DFT results

compound, space group, case, theory, electron affinity [eV], experiment
ZrO2(100) surface, "P42/nmc, no. 137", film 5.4 angstroms in thickness, PBE, 2.17, ZrO2 (phase not stated): electron affinity 2.4 eV